Calculated properties

DFT-r2SCAN run on Bi2CaO8Te in Cmmm, orthorhombic finished: Vzz at the Ca nucleus = 5.64 ×10²¹ V/m², EFG asymmetry parameter η at the Ca site = 0.36, absolute value of the nuclear quadrupole coupling constant of calcium = 5.57 MHz, highest ν_NQR(Ca) = 1.18 MHz, Vzz at the Bi nucleus = -19.9 ×10²¹ V/m², EFG asymmetry parameter η at the Bi site = 0.03
DFT-r2SCAN run on CP3S4Sc8 in R-3m, rhombohedral finished: Vzz at the C nucleus = 0.15 ×10²¹ V/m², EFG asymmetry parameter η at the C site = 0.00, Vzz at the P nucleus = 0.25 ×10²¹ V/m², EFG asymmetry parameter η at the P site = 0.68
DFT-r2SCAN run on YGa2Al2 in I4/mmm finished: Vzz at the Y nucleus = 1.64 ×10²¹ V/m², EFG asymmetry parameter η at the Y site = 0.00, Vzz at the Ga nucleus = 2.13 ×10²¹ V/m², EFG asymmetry parameter η at the Ga site = 0.00, absolute value of the nuclear quadrupole coupling constant of gallium = 8.83 MHz, highest ν_NQR(Ga) = 4.41 MHz
DFT-r2SCAN run on Ba3GaO9Sn2 in P-3m1, trigonal finished: Vzz at the Ga nucleus = 0.06 ×10²¹ V/m², EFG asymmetry parameter η at the Ga site = 0.00, absolute value of the nuclear quadrupole coupling constant of gallium = 0.247 MHz, highest ν_NQR(Ga) = 0.123 MHz, Vzz at the Sn nucleus = -0.15 ×10²¹ V/m², EFG asymmetry parameter η at the Sn site = 0.00
r²SCAN+rVV10 run on C10H13Cl2NO4 in P-1 finished: Vzz at the N nucleus = -1.93 ×10²¹ V/m², EFG asymmetry parameter η at the N site = 0.94, absolute value of the nuclear quadrupole coupling constant of nitrogen = 0.954 MHz, highest ν_NQR(N) = 0.939 MHz
DFT-r2SCAN run on CoMn2V8 in C2/m, monoclinic finished: Vzz at the Mn nucleus = 0.77 ×10²¹ V/m², EFG asymmetry parameter η at the Mn site = 0.83, absolute value of the nuclear quadrupole coupling constant of manganese = 6.14 MHz, highest ν_NQR(Mn) = 1.67 MHz, Vzz at the Co nucleus = 1.39 ×10²¹ V/m², EFG asymmetry parameter η at the Co site = 0.29
DFT-r2SCAN run on Sr4InP in C2/c finished: Vzz at the In nucleus = 9.70 ×10²¹ V/m², EFG asymmetry parameter η at the In site = 0.44, absolute value of the nuclear quadrupole coupling constant of indium = 181 MHz, highest ν_NQR(In) = 29.7 MHz, Vzz at the P nucleus = -3.41 ×10²¹ V/m², EFG asymmetry parameter η at the P site = 0.82
r²SCAN+rVV10 run on AlFeH3 in Cmcm, orthorhombic finished: Vzz at the Fe nucleus = 4.82 ×10²¹ V/m², EFG asymmetry parameter η at the Fe site = 0.25, Vzz at the Al nucleus = 2.98 ×10²¹ V/m², EFG asymmetry parameter η at the Al site = 0.15, absolute value of the nuclear quadrupole coupling constant of aluminum = 10.6 MHz, highest ν_NQR(Al) = 3.15 MHz
r²SCAN+rVV10 run on C2H8N4O4Se in P-1, triclinic finished: Vzz at the Se nucleus = -38.9 ×10²¹ V/m², EFG asymmetry parameter η at the Se site = 0.37
DFT-r2SCAN run on CuGePSe in R3m finished: Vzz at the Cu nucleus = 1.70 ×10²¹ V/m², EFG asymmetry parameter η at the Cu site = 0.00, absolute value of the nuclear quadrupole coupling constant of copper = 9.04 MHz, highest ν_NQR(Cu) = 4.52 MHz, Vzz at the Ge nucleus = -1.06 ×10²¹ V/m², EFG asymmetry parameter η at the Ge site = 0.00
DFT-r2SCAN run on Mg2ZrRh4Sn in P4/mmm finished: Vzz at the Zr nucleus = 1.42 ×10²¹ V/m², EFG asymmetry parameter η at the Zr site = 0.00, absolute value of the nuclear quadrupole coupling constant of zirconium = 6.06 MHz, highest ν_NQR(Zr) = 1.82 MHz, Vzz at the Rh nucleus = -3.39 ×10²¹ V/m², EFG asymmetry parameter η at the Rh site = 0.98
DFT-r2SCAN run on Fe4P12Pa in Im-3, cubic finished: Vzz at the Fe nucleus = 1.88 ×10²¹ V/m², EFG asymmetry parameter η at the Fe site = 0.27, Vzz at the P nucleus = -6.13 ×10²¹ V/m², EFG asymmetry parameter η at the P site = 0.44
r²SCAN+U run on BaFeNa2O8V2 in C2/m, monoclinic finished: Vzz at the Na nucleus = -0.67 ×10²¹ V/m², EFG asymmetry parameter η at the Na site = 0.16, absolute value of the nuclear quadrupole coupling constant of sodium = 1.69 MHz, highest ν_NQR(Na) = 0.851 MHz, Vzz at the Ba nucleus = -18.5 ×10²¹ V/m², EFG asymmetry parameter η at the Ba site = 0.03
DFT-r2SCAN run on BaPd6In6 in Immm finished: Vzz at the Ba nucleus = -4.63 ×10²¹ V/m², EFG asymmetry parameter η at the Ba site = 0.65, absolute value of the nuclear quadrupole coupling constant of barium = 26.4 MHz, highest ν_NQR(Ba) = 14.1 MHz
DFT-r2SCAN run on Mg3RhPd in Cmcm finished: Vzz at the Rh nucleus = 0.53 ×10²¹ V/m², EFG asymmetry parameter η at the Rh site = 0.47, Vzz at the Pd nucleus = 1.71 ×10²¹ V/m², EFG asymmetry parameter η at the Pd site = 0.17, absolute value of the nuclear quadrupole coupling constant of palladium = 27.4 MHz, highest ν_NQR(Pd) = 8.16 MHz
r²SCAN+rVV10 run on C14H14Br2NbO4 in C2/c, monoclinic finished: Vzz at the Nb nucleus = 6.90 ×10²¹ V/m², EFG asymmetry parameter η at the Nb site = 0.39, absolute value of the nuclear quadrupole coupling constant of niobium = 53.4 MHz, highest ν_NQR(Nb) = 8.78 MHz, Vzz at the Br nucleus = 29.2 ×10²¹ V/m², EFG asymmetry parameter η at the Br site = 0.19
DFT-r2SCAN run on Ba2O6PaZr in P4/mmm, tetragonal finished: Vzz at the Ba nucleus = 1.44 ×10²¹ V/m², EFG asymmetry parameter η at the Ba site = 0.00, absolute value of the nuclear quadrupole coupling constant of barium = 8.22 MHz, highest ν_NQR(Ba) = 4.11 MHz, Vzz at the Zr nucleus = -7.41 ×10²¹ V/m², EFG asymmetry parameter η at the Zr site = 0.00
r²SCAN+rVV10 run on AgCl4In in P-42c, tetragonal finished: Vzz at the Cl nucleus = 15.2 ×10²¹ V/m², EFG asymmetry parameter η at the Cl site = 0.59, absolute value of the nuclear quadrupole coupling constant of chlorine = 30.1 MHz, highest ν_NQR(Cl) = 15.9 MHz
DFT-r2SCAN run on AgLiN2O6 in C2/c, monoclinic finished: Vzz at the Li nucleus = -0.033 ×10²¹ V/m², EFG asymmetry parameter η at the Li site = 0.24, absolute value of the nuclear quadrupole coupling constant of lithium = 0.032 MHz, highest ν_NQR(Li) = 0.016 MHz, Vzz at the Ag nucleus = 4.01 ×10²¹ V/m², EFG asymmetry parameter η at the Ag site = 0.87
r²SCAN+U run on CaMnMo2O8 in I-4m2, tetragonal finished: Vzz at the Ca nucleus = 4.79 ×10²¹ V/m², EFG asymmetry parameter η at the Ca site = 0.00, absolute value of the nuclear quadrupole coupling constant of calcium = 4.73 MHz, highest ν_NQR(Ca) = 1.01 MHz, Vzz at the Mn nucleus = 3.97 ×10²¹ V/m², EFG asymmetry parameter η at the Mn site = 0.00
r²SCAN+rVV10 run on C13H10BrN5O8 in P1, triclinic finished: Vzz at the Br nucleus = 82.5 ×10²¹ V/m², EFG asymmetry parameter η at the Br site = 0.16, absolute value of the nuclear quadrupole coupling constant of bromine = 616 MHz, highest ν_NQR(Br) = 309 MHz
DFT-r2SCAN run on Ti2Ga3 in P4/m finished: Vzz at the Ti nucleus = -2.75 ×10²¹ V/m², EFG asymmetry parameter η at the Ti site = 0.88, absolute value of the nuclear quadrupole coupling constant of titanium = 16.4 MHz, highest ν_NQR(Ti) = 3.22 MHz
r²SCAN+rVV10 run on Am2AtBr3 in P6_3mc, hexagonal finished: Vzz at the At nucleus = 10.6 ×10²¹ V/m², EFG asymmetry parameter η at the At site = 0.00
DFT-r2SCAN run on Hf2ZrTiN in P4/mmm finished: Vzz at the Hf nucleus = -28.4 ×10²¹ V/m², EFG asymmetry parameter η at the Hf site = 0.09, absolute value of the nuclear quadrupole coupling constant of hafnium = 2318 MHz, highest ν_NQR(Hf) = 496 MHz, Vzz at the Zr nucleus = 3.12 ×10²¹ V/m², EFG asymmetry parameter η at the Zr site = 0.00
r²SCAN+U run on Fe3O13P3Zn in P2_1/m, monoclinic finished: Vzz at the Zn nucleus = -8.44 ×10²¹ V/m², EFG asymmetry parameter η at the Zn site = 0.24, absolute value of the nuclear quadrupole coupling constant of zinc = 24.9 MHz, highest ν_NQR(Zn) = 7.38 MHz
DFT-r2SCAN run on Co6Sc12Si in Im-3, cubic finished: Vzz at the Sc nucleus = -2.29 ×10²¹ V/m², EFG asymmetry parameter η at the Sc site = 0.31, absolute value of the nuclear quadrupole coupling constant of scandium = 12.2 MHz, highest ν_NQR(Sc) = 2.59 MHz, Vzz at the Co nucleus = 5.97 ×10²¹ V/m², EFG asymmetry parameter η at the Co site = 0.63
DFT-r2SCAN run on SrDy2O4 in Pnma finished: Vzz at the Sr nucleus = 2.13 ×10²¹ V/m², EFG asymmetry parameter η at the Sr site = 0.85, absolute value of the nuclear quadrupole coupling constant of strontium = 15.7 MHz, highest ν_NQR(Sr) = 2.46 MHz
r²SCAN+rVV10 run on ClS4U in P-1, triclinic finished: Vzz at the Cl nucleus = 13.9 ×10²¹ V/m², EFG asymmetry parameter η at the Cl site = 0.03, absolute value of the nuclear quadrupole coupling constant of chlorine = 27.5 MHz, highest ν_NQR(Cl) = 13.8 MHz
r²SCAN+rVV10 run on Br6LaRb2Tl in P2_1/c, monoclinic finished: Vzz at the Rb nucleus = -1.84 ×10²¹ V/m², EFG asymmetry parameter η at the Rb site = 0.78, absolute value of the nuclear quadrupole coupling constant of rubidium = 5.93 MHz, highest ν_NQR(Rb) = 3.25 MHz, Vzz at the Tl nucleus = 4.08 ×10²¹ V/m², EFG asymmetry parameter η at the Tl site = 0.67
DFT-r2SCAN run on EuYAl6(BO3)8 in C2 finished: Vzz at the Y nucleus = -5.48 ×10²¹ V/m², EFG asymmetry parameter η at the Y site = 0.05
DFT-r2SCAN run on ordered YCuSn0.5Si0.5 in P-6m2, hexagonal finished: Vzz at the Y nucleus = -1.17 ×10²¹ V/m², EFG asymmetry parameter η at the Y site = 0.00, Vzz at the Sn nucleus = 4.86 ×10²¹ V/m², EFG asymmetry parameter η at the Sn site = 0.00, Vzz at the Si nucleus = -0.49 ×10²¹ V/m², EFG asymmetry parameter η at the Si site = 0.00
DFT-r2SCAN run on Ag4CaPd2 in I4/mmm, tetragonal finished: Vzz at the Ca nucleus = 0.66 ×10²¹ V/m², EFG asymmetry parameter η at the Ca site = 0.00, absolute value of the nuclear quadrupole coupling constant of calcium = 0.654 MHz, highest ν_NQR(Ca) = 0.140 MHz, Vzz at the Pd nucleus = -3.73 ×10²¹ V/m², EFG asymmetry parameter η at the Pd site = 0.00